First-principles data

When vanadium (V, which isn't a vacancy) on Si's site in 4H-SiC in P63mc (4H polytype, charge 0, spin 1/2, on the quasi-cubic site of Si, about Cs symmetry, nucleus: C with 3 Si at 1.86 to 1.89 Å and 1 V at 1.95 Å, 1.95 Å from the atom with the most spin, mean of 3 alike) is calculated with HSE06 hybrid DFT, the isotropic ¹³C hyperfine coupling constant is -18.4 MHz, the ¹³C anisotropic hyperfine parameter b (A∥ = a + 2b) is 0.98 MHz, the spin density integrated over the atom's Voronoi cell is -0.018 electrons, the net s-electron spin within the atom's projector augmented-wave sphere is -0.003 electrons and the l = 1 component of the spin population in the atom's PAW sphere is -0.020 electrons.
When palladium at a substitutional site (Pd_{C}) in C in Fd-3m, no. 227 (charge +1, spin 1/2, about C3v symmetry, nucleus: C with 3 C at 1.48 to 1.51 Å and 1 Pd at 1.85 Å, 3.11 Å from the atom with the most spin, mean of 3 alike) is calculated with DD-PBE0 on HSE06 geometries, the isotropic ¹³C hyperfine coupling constant is 2.68 MHz, the ¹³C anisotropic hyperfine parameter b (A∥ = a + 2b) is 3.62 MHz and the spin density integrated over the atom's Voronoi cell is 0.030 electrons.